formula & space group & method & magnetic moment per atom [μ_B/atom] \\
\hline
rhombohedral La₂MnFeO₆ & R-3 & HSE06 & 0.70 \\